[r2SCAN+rVV10] α-cristobalite SiO2(101) with 4.9 single silanols per nm², surface O atom (bonded to Si, and to Sr of the adsorbate; 0.3 Å below the adsorbate-free surface's top heavy atom) beside reacted Sr(C5Me5)2 (split into C10H15Sr (on O) and C10H16 (with H from the slab, with no bond to the surface)), coverage 0.61 per nm² (remark: other products may be lower): interatomic distance between bonded O and Si atoms = 1.57 Å, O(surface)-Sr(adsorbate) bond distance = 2.36 Å
[r2SCAN+rVV10] Si0.5Ge0.5(100) with Si–OH and Ge–H on every dimer, alternating sides along the dimer row, surface O atom (bonded to Si, and to Ti of the adsorbate; level with the adsorbate-free surface's top heavy atom) beside the adsorbed product of the step O-H* + Ti(NMe2)4 → O-Ti(NMe2)3* + HNMe2, coverage 0.82 per nm² (remark: one random arrangement of the alloy; the product may have lower forms): interatomic distance between bonded O and Si atoms = 1.61 Å, O(surface)-Ti(adsorbate) bond distance = 1.87 Å